First-principles data

| formula | symmetry | system | functional | remark | result |
|---|---|---|---|---|---|
| amorphous ternary oxide containing gallium and zinc in a mole ratio of 1 to 2 | - | Ga atom (with a share of the trapped electrons; neighbours O at 1.86, 1.89 and 1.97 Å; nearest metal Zn at 2.35 Å; 3.22 Å from the defect) at an O vacancy holding one H (charge -1; as H on metal; the missing O was bonded to 2 Ga and 1 Zn; nearest metals Zn at 1.6 Å, Ga at 1.8 Å, Zn at 3.0 Å, Ga at 3.2 Å and Zn at 3.3 Å) | DFT (r2SCAN) | such values missed their lab check; a learned potential made the glass; metals trap two of the electrons, and in HSE06 such forms are almost never as stable as charge +1 | gallium-71 quadrupolar coupling C_Q 25.2 MHz; EFG asymmetry parameter η 0.65 |
| ZrSi in the amorphous state | - | melted and then quenched | DFT (PBEsol) | a learned potential made the glass | shortest Si–Si distance 2.28 Å; separation of the closest Si–Zr pair 2.50 Å; shortest Zr–Zr distance 2.78 Å |
| free-standing Hf<sub>0.5</sub>Zr<sub>0.5</sub>O<sub>2</sub> slab (parent phase: polar orthorhombic Pca21, orientation: (001), cation layers: 6) | - | polar axis c, Hf and Zr in alternate planes, at +1.5% biaxial strain, bare, faces named by its polarization as cut | r2SCAN+rVV10 | not checked against measurements; the film left that phase as it relaxed, and what it became depends on the search | average bond length d<sub>avg</sub> of O coordinated to 2 metal atoms at the surface with positive polarization charge 1.97 Å; average Bader charge of 2-fold coordinated O on the positive polar surface -1.21 e; average bond length d<sub>avg</sub> of O coordinated to 4 metal atoms at the surface with positive polarization charge 2.24 Å; average Bader charge of 4-fold coordinated O on the positive polar surface -1.38 e |
| amorphous InGaZnO4 of low density (5.24 g/cm³) | - | O atom (bonded to 1 In, 1 Ga and 1 Zn; 3.18 Å from the defect) at interstitial H (charge -1; as a hydroxyl; nearest metals Zn at 2.4 Å, In at 2.6 Å, In at 3.0 Å, Ga at 3.2 Å and Ga at 3.2 Å) | DFT (r2SCAN) | not checked against measurements; a learned potential made the glass; metals trap two of the electrons, and in HSE06 such forms are almost never as stable as charge +1; includes a lasting rearrangement of the glass; without the cell's charged background, about 0.2 eV higher per unit of positive charge; with the core hole its sign may differ | initial-state chemical shift of the O 1s binding energy from its mean in the defect-free film 0.11 eV; O 1s binding energy shift in the initial-state approximation, relative to the same atom without the defect -0.02 eV |
| an isolated pair of neutral Mn and Cu atoms | - | lowest electronic state found | scalar-relativistic r2SCAN | - | ε<sub>HOMO</sub>(R = 0.6 Å) -2.56 eV; ε<sub>HOMO</sub>(R = 0.7 Å) -4.35 eV; ε<sub>HOMO</sub>(R = 0.8 Å) -4.39 eV; ε<sub>HOMO</sub>(R = 0.9 Å) -4.33 eV; ε<sub>HOMO</sub>(R = 1 Å) -4.15 eV; ε<sub>HOMO</sub>(R = 1.1 Å) -3.73 eV |
| β-N<sub>4</sub>Si<sub>3</sub> | P6<sub>3</sub>/m, No. 176 | Ti<sub>i</sub> migration, path: the lowest for long-range travel along one line, charge +2 | DFT (r2SCAN) | the supercell may bias an open shell's anisotropy; not checked against measurements | lowest principal component of the activation elastic dipole tensor, transition state minus the orientation average of the ground state (positive if the crystal expands) -3.7 eV; middle principal value of the elastic dipole difference between the transition state and the orientational average of the ground state, positive for expansion -2.5 eV; ΔP<sub>max</sub>, largest principal elastic dipole of the transition state after subtracting the orientation-averaged ground-state dipole (positive for dilatation of the crystal) 6.5 eV |
| α-quartz O<sub>2</sub>Si | - | Si-site Y, charge 0, spin 1/2, about C1 symmetry, nucleus: O with 1 Si at 1.58 Å and 1 Y at 2.07 Å, 2.83 Å from the atom with the most spin | hybrid DFT (HSE06) | - | PAW-sphere p spin population of the atom 0.023 electrons |
| amorphous Al<sub>2</sub>O<sub>3</sub> with 7.2 OH per 100 Å² of surface | - | reaction [CH3O3S]* + MoO2Cl2 → Cl* + [CH3O3S]MoO2Cl at a full inhibitor layer of methanesulfonic acid (bound by MeSO3H + OH* → CH3SO3* + H2O; 3.6 per nm²), cell footprint 1.11 nm², gas pressure set to 10 Pa | transition-state theory on optB88-vdW//r2SCAN+rVV10 | not checked against measurements; from a constrained structure, not a true saddle; one patch of a glass that a learned potential made; the slab has a lower form; the true top may be higher; with estimated vibrations | log10(net TOF / s⁻¹) at 250 °C, without competing reactions -4.3; log10(net TOF / s⁻¹) at 400 °C, without competing reactions -2.3; log10(net TOF / s⁻¹) at 550 °C, without competing reactions -1.3 |